{"compound": "Pb4Cd2Se3Te3", "space_group": "Cm", "system": "Ga dopant on a Pb site (GaPb) (site 2 of 4), 1 of 12 replaced", "method": "TASK", "computed gap between filled and empty levels [eV]": 0.000}